Simulation summary

GeBiSbTe4 in C2/m (-0.8% biaxial strain in the (001) plane) was studied in PBEsol, where its lattice constant a equals 26.23 angstrom, its b lattice parameter equals 4.227 angstrom, its unit-cell parameter c equals 7.467 angstrom, its ρ equals 7.372 g cm⁻³, its average nearest-neighbor distance equals 2.980 angstrom and its shortest Sb–neighbor distance in the first coordination shell equals 2.996 angstrom.